Within r2SCAN+D3(BJ), the neutral point defect O_i in trigonal OZn [P3m1] (30-atom cell, O-rich) is found to have a formation enthalpy of 1.9 eV.
The point defect Bi_Ta in M-GdO4Ta (1 in 4) was studied in DFT-HSE06, where its calculated maximum bandgap in the neighbourhood of the Fermi energy equals 3.431 eV, its calculated energy gap between occupied and unoccupied states equals 3.431 eV, its total magnetization of the cell equals 28 μ_B and its highest spin moment of any atom equals 6.844 μ_B.
a trigonal AlAuHfNi(10-10) slab [P-3m1] (11.0 Å film) was studied in DFT-r2SCAN, where its mean density of states in a window of roughly ±0.2 eV centred on EF equals 0.578 states/eV per atom.
monoclinic BC5Si4Ti10 [P2/m] was studied in DFT-r2SCAN, where its mean density of states in a window of roughly ±0.4 eV centred on EF equals 0.318 states/eV per atom and its energy relative to the composition-weighted average of Ti5C3Si2 and Ti5B3Si2 in their R-3m forms equals -7.005 meV atom⁻¹.
The neutral point defect V_In (site 1 of 3) in monoclinic Al5In3P6Sb2 [Cm] (48-atom cell) was studied in MS1, where its mean density of states in a window of roughly ±0.4 eV centred on EF equals 0.166 states/eV per atom.
a tetragonal As2SrZn2(100) slab [I4/mmm] (8.0 Å film) was studied in DFT-PBEsol, where its ionization energy equals 3.7 eV.
Within PET-MAD-S 1.6 (machine-learned potential), N substituting for Se (site 1 of 2) in Pt3S2Se2Te2 [P3m1] (1 in 8) (remark: doubtful: it includes the strain energy of another functional's geometry) is found to have an energy of substitution of 3.7 eV.
a monoclinic MgSe4V2(010) slab [C2/m] (8.5 Å film) was studied in DFT (LDA), where its calculated band gap Eg equals 0.0 eV.